Simulation summary

polar o-phase (Pca21) Hf0.5Zr0.5O2 (001) film with 6 layers of metal ions and vacuum on both sides, polar c axis, alternating Hf and Zr planes, 1 HCl adsorbed on each surface per 26 Å² cell, surfaces labeled by the as-cut polarization / r²SCAN+rVV10 (remark: not checked against measurements; the film left that phase as it relaxed, and what it became depends on the search) / mean bond distance from Cl to its 2 nearest-neighbor cations at the surface the polarization points toward 2.63 Å / average Bader charge of Cl_2c on the P+ surface -0.67 e / mean bond distance from O to its 3 nearest-neighbor cations at the surface the polarization points toward 2.09 Å / average Bader charge of O_3c on the P+ surface -1.30 e